Computed values

Formula	Symmetry	experiment	Functional	Result
Ti4ZnInN2	P-6m2	-	r²SCAN	Ti 3d orbital occupancy per atom 2.8; DOS-weighted average of E − EF over occupied Ti 3d states -2.43 eV; Zn 3d orbital occupancy per atom 9.9; DOS-weighted average of E − EF over occupied Zn 3d states -6.95 eV; In 5s orbital occupancy per atom 1.1; DOS-weighted average of E − EF over occupied In 5s states -5.99 eV
C14H13CuN5O2	P-1	-	r2SCAN+rVV10	computed bandgap 1.40 eV
SrCu2(BO3)2	I-42m	C11 258 GPa (tetragonal, low temperature)	r²SCAN	elastic constant C11 242 GPa; elastic constant C12 83.5 GPa; elastic constant C13 38.2 GPa; elastic constant C33 65.9 GPa; elastic constant C44 7.4 GPa; elastic constant C66 94.5 GPa
CsIn2VCl6	P2_1/c	-	r2SCAN+U+rVV10	average atomic basin volume of cesium from Bader analysis 38.9 Å3; average atomic basin volume of indium from Bader analysis 31.0 Å3; average atomic basin volume of vanadium from Bader analysis 9.5 Å3; average atomic basin volume of chlorine from Bader analysis 29.4 Å3
RaNi3V2O8(OH)2	R-3m	-	r2SCAN+U	vanadium electric field gradient (Vzz) -0.83 ×10²¹ V/m²; asymmetry parameter of the electric field gradient at V 0.04; unsigned quadrupole coupling constant (QCC) of V 1.05 MHz; position of the highest-frequency peak in the vanadium NQR spectrum 0.225 MHz; hydrogen electric field gradient (Vzz) 3.34 ×10²¹ V/m²; asymmetry parameter of the electric field gradient at H 0.00
Ba8FeNb6O24	C2/m	-	r2SCAN+U	ΔHf -3.22 eV per atom
Mg2Pt3In	Cmmm	-	r²SCAN	bulk modulus 151 GPa
MgZn2Ga3	R-3m	-	r²SCAN	g(EF) 0.31 per eV per atom
Ti2Sb	Pnma	-	r²SCAN	g(EF) 0.74 per eV per atom
Cs2PuI5Cl	I4mm	-	r2SCAN+rVV10 shifted to the HSE06 gap	computed optical absorption onset relative to Eg 0.20 eV; direct optical absorption onset E_onset at 10 μm⁻¹ 1.69 eV; absorption coefficient at 589 nm from direct transitions 9.5 per μm; maximum theoretical PV efficiency for a 0.5-micrometer-thick absorber (direct absorption only) 27.8 %
Y2Zr2GaSb	I4mm	-	r²SCAN	yttrium 4d density of states at the Fermi energy per eV per yttrium atom 0.89; zirconium 4d density of states at the Fermi energy per eV per zirconium atom 1.18; gallium 4s density of states at the Fermi energy per eV per gallium atom 0.017; gallium 4p density of states at the Fermi energy per eV per gallium atom 0.39; antimony 5s density of states at the Fermi energy per eV per antimony atom 0.013; antimony 5p density of states at the Fermi energy per eV per antimony atom 0.16
La12Ni6Au	Im-3	-	r²SCAN	cell volume per atom 27.1 Å^3/atom